- 4H-SiC (space group P63mc), Fe replacing C, 4H polytype, quasi-cubic (k) C site, q = +1, 1 unpaired electron, Fe relaxed off-site into an interstitial-plus-vacancy-like configuration: HSE06 hybrid DFT (remark: from a small supercell, whose images affect the defect strongly) distance from Fe to Si (the nearest Si among the neighbors of Fe and of its starting site) 2.09 Å, stretching force constant between Fe and Si (the nearest Si among the neighbors of Fe and of its starting site) 15.7 eV/Å², distance from Fe to Si (the 2nd nearest Si among the neighbors of Fe and of its starting site) 2.10 Å, stretching force constant between Fe and Si (the 2nd nearest Si among the neighbors of Fe and of its starting site) 14.7 eV/Å², distance from Fe to Si (the 3rd nearest Si among the neighbors of Fe and of its starting site) 2.12 Å, stretching force constant between Fe and Si (the 3rd nearest Si among the neighbors of Fe and of its starting site) 13.0 eV/Å²